Crystal  Space group  Functional  Remark  Result  expt.
GaAlN2  R-3m  PBEsol on HSE06 bands + spin-orbit coupling  -  basal-plane hole mobility at room temperature 40.30 cm² V⁻¹ s⁻¹; mobility of holes in the c direction at room temperature 21.70 cm² V⁻¹ s⁻¹; hole mobility along the stress direction at room temperature 21.70 cm² V⁻¹ s⁻¹; 300 K mobility of holes averaged over directions perpendicular to the stress 40.30 cm² V⁻¹ s⁻¹  Al0.5Ga0.5N (alloy, wurtzite, P63mc): hole mobility 2.7 cm²/(V s) (film, 2.2e+17 carriers per cm³, p-type, Mg-doped, on AlN/sapphire template)
GaAlB2N4  R3m  PBEsol on HSE06 bands + spin-orbit coupling  -  basal-plane hole mobility at room temperature 42.01 cm² V⁻¹ s⁻¹; mobility of holes in the c direction at room temperature 2.331 cm² V⁻¹ s⁻¹; ⟨μh⟩ in the strained plane (300 K) 42.01 cm² V⁻¹ s⁻¹; hole mobility perpendicular to the strained plane at room temperature 2.331 cm² V⁻¹ s⁻¹  -
In2AlBN4  I-4  PBEsol on HSE06 bands + spin-orbit coupling  -  basal-plane hole mobility at room temperature 44.88 cm² V⁻¹ s⁻¹; mobility of holes in the c direction at room temperature 33.53 cm² V⁻¹ s⁻¹; hole mobility along the stress direction at room temperature 44.88 cm² V⁻¹ s⁻¹; 300 K mobility of holes averaged over directions perpendicular to the stress 39.21 cm² V⁻¹ s⁻¹  -
Al3AsSb2  I-4m2  PBEsol on HSE06 bands + spin-orbit coupling  -  basal-plane hole mobility at room temperature 728.1 cm² V⁻¹ s⁻¹; mobility of holes in the c direction at room temperature 441.7 cm² V⁻¹ s⁻¹; ⟨μh⟩ in the strained plane (300 K) 728.1 cm² V⁻¹ s⁻¹; hole mobility perpendicular to the strained plane at room temperature 441.7 cm² V⁻¹ s⁻¹  -
rhombohedral boron nitride  -  PBEsol on HSE06 bands + spin-orbit coupling  -  basal-plane hole mobility at room temperature 199.9 cm² V⁻¹ s⁻¹; mobility of holes in the c direction at room temperature 27.32 cm² V⁻¹ s⁻¹; ⟨μh⟩ in the strained plane (300 K) 199.9 cm² V⁻¹ s⁻¹; hole mobility perpendicular to the strained plane at room temperature 27.32 cm² V⁻¹ s⁻¹  BN (cubic, F-43m): hole mobility 500 cm²/(V s) (5e+18 carriers per cm³, Hall mobility, p-type), hole mobility 500 cm²/(V s) (300 K)
GeSi3  P3m1  PBEsol on HSE06 bands + spin-orbit coupling  doubtful  basal-plane hole mobility at room temperature 4470 cm² V⁻¹ s⁻¹; mobility of holes in the c direction at room temperature 1941 cm² V⁻¹ s⁻¹; ⟨μh⟩ in the strained plane (300 K) 4470 cm² V⁻¹ s⁻¹; hole mobility perpendicular to the strained plane at room temperature 1941 cm² V⁻¹ s⁻¹  -
Al2PAs  P-4m2  PBEsol on HSE06 bands + spin-orbit coupling  -  basal-plane hole mobility at room temperature 177.9 cm² V⁻¹ s⁻¹; mobility of holes in the c direction at room temperature 130.5 cm² V⁻¹ s⁻¹; ⟨μh⟩ in the strained plane (300 K) 154.2 cm² V⁻¹ s⁻¹; hole mobility perpendicular to the strained plane at room temperature 177.9 cm² V⁻¹ s⁻¹  -
YScInN3  P3m1  PBEsol on HSE06 bands + spin-orbit coupling  -  basal-plane hole mobility at room temperature 110.7 cm² V⁻¹ s⁻¹; mobility of holes in the c direction at room temperature 139.7 cm² V⁻¹ s⁻¹; ⟨μh⟩ in the strained plane (300 K) 110.7 cm² V⁻¹ s⁻¹; hole mobility perpendicular to the strained plane at room temperature 139.7 cm² V⁻¹ s⁻¹  -
Si4C3Ge  I-42m  PBEsol on HSE06 bands + spin-orbit coupling  doubtful  basal-plane hole mobility at room temperature 224.9 cm² V⁻¹ s⁻¹; mobility of holes in the c direction at room temperature 149.3 cm² V⁻¹ s⁻¹; hole mobility along the stress direction at room temperature 149.3 cm² V⁻¹ s⁻¹; 300 K mobility of holes averaged over directions perpendicular to the stress 224.9 cm² V⁻¹ s⁻¹  -
InAl2P3  I-4m2  PBEsol on HSE06 bands + spin-orbit coupling  -  basal-plane hole mobility at room temperature 179.8 cm² V⁻¹ s⁻¹; mobility of holes in the c direction at room temperature 163.0 cm² V⁻¹ s⁻¹; ⟨μh⟩ in the strained plane (300 K) 179.8 cm² V⁻¹ s⁻¹; hole mobility perpendicular to the strained plane at room temperature 163.0 cm² V⁻¹ s⁻¹  -
Rb2Mg2PAs  P4mm  PBEsol on HSE06 bands + spin-orbit coupling  doubtful: differences from other cells or methods may come from unequal k-meshes, smearings or other settings  basal-plane hole mobility at room temperature 29.17 cm² V⁻¹ s⁻¹; mobility of holes in the c direction at room temperature 5.113 cm² V⁻¹ s⁻¹  -
MgZnSe2  R3m  PBEsol on HSE06 bands + spin-orbit coupling  doubtful  basal-plane hole mobility at room temperature 40.13 cm² V⁻¹ s⁻¹; mobility of holes in the c direction at room temperature 19.13 cm² V⁻¹ s⁻¹; ⟨μh⟩ in the strained plane (300 K) 40.13 cm² V⁻¹ s⁻¹; hole mobility perpendicular to the strained plane at room temperature 19.13 cm² V⁻¹ s⁻¹  -
YScAl2N4  R3m  PBEsol on HSE06 bands + spin-orbit coupling  -  basal-plane hole mobility at room temperature 187.4 cm² V⁻¹ s⁻¹; mobility of holes in the c direction at room temperature 533.5 cm² V⁻¹ s⁻¹; ⟨μh⟩ in the strained plane (300 K) 360.5 cm² V⁻¹ s⁻¹; hole mobility perpendicular to the strained plane at room temperature 187.4 cm² V⁻¹ s⁻¹  -
Te2Se  R3m  PBEsol on HSE06 bands + spin-orbit coupling  -  basal-plane hole mobility at room temperature 75.50 cm² V⁻¹ s⁻¹; mobility of holes in the c direction at room temperature 77.22 cm² V⁻¹ s⁻¹; ⟨μh⟩ in the strained plane (300 K) 75.50 cm² V⁻¹ s⁻¹; hole mobility perpendicular to the strained plane at room temperature 77.22 cm² V⁻¹ s⁻¹  -
ScInGaN3  P3m1  PBEsol on HSE06 bands + spin-orbit coupling  -  basal-plane hole mobility at room temperature 63.50 cm² V⁻¹ s⁻¹; mobility of holes in the c direction at room temperature 95.19 cm² V⁻¹ s⁻¹; hole mobility along the stress direction at room temperature 95.19 cm² V⁻¹ s⁻¹; 300 K mobility of holes averaged over directions perpendicular to the stress 63.50 cm² V⁻¹ s⁻¹  -
GaAlBP3  P3m1  PBEsol on HSE06 bands + spin-orbit coupling  -  basal-plane hole mobility at room temperature 483.6 cm² V⁻¹ s⁻¹; mobility of holes in the c direction at room temperature 145.8 cm² V⁻¹ s⁻¹; ⟨μh⟩ in the strained plane (300 K) 483.6 cm² V⁻¹ s⁻¹; hole mobility perpendicular to the strained plane at room temperature 145.8 cm² V⁻¹ s⁻¹  -
InGaAl2N4  P-42m  PBEsol on HSE06 bands + spin-orbit coupling  -  basal-plane hole mobility at room temperature 48.98 cm² V⁻¹ s⁻¹; mobility of holes in the c direction at room temperature 43.80 cm² V⁻¹ s⁻¹; ⟨μh⟩ in the strained plane (300 K) 48.98 cm² V⁻¹ s⁻¹; hole mobility perpendicular to the strained plane at room temperature 43.80 cm² V⁻¹ s⁻¹  -